{"compound": "YBiC3N6", "space_group": "Cm", "method": "TASK", "hole mass (harmonic mean over directions) [m_e]": 0.356, "median energy of the optical transitions [eV]": 6.770}